First-principles data

When a Ga atom (bonded to 4 O at 1.79 to 1.89 Å) (the lower in coupling of 2 such) in amorphous InGaZnO4 quenched at 270 K/ps (defect-free, quenched sample 2) is calculated with LAK on r2SCAN geometries (remark: such values missed their lab check; a learned potential made the glass), the quadrupole coupling C_Q of ⁷¹Ga is 15.8 MHz.